DFT results

r2SCAN gives Ti5GeN4 (space group P63/mmc) a bulk modulus of 237 GPa.
r2SCAN predicts that tetragonal Mg5Tc2 (space group I4/mmm, tetragonal) has a bulk modulus of 60 GPa.
r2SCAN gives TiCd5 (space group Cmmm) a bulk modulus of 70 GPa.
r2SCAN gives triclinic BiPd2O4 (space group P-1, triclinic) a bulk modulus of 105 GPa.
LDA predicts that YAl3N4 (space group Cm) has a bulk modulus of 171 GPa.
r2SCAN predicts that tetragonal LaCoPO (space group P4/nmm, tetragonal) has a bulk modulus of 108 GPa.
PBEsol gives cubic ThCu4Au (space group F-43m, cubic) a bulk modulus of 146 GPa.
r2SCAN gives monoclinic Mg4Cu (space group C2/m, monoclinic) a bulk modulus of 44 GPa.